We ran ωB97X-D3(BJ) on gaseous Zn(nBu) (name: butylzinc) and found that its net Hirshfeld charge on the Zn atom is 0.18 e, its Hirshfeld charge on the butyl ligand is -0.18 e, its Hirshfeld N_α − N_β for the Zn atom is 0.72 and its Hirshfeld spin population on the butyl ligand is 0.28.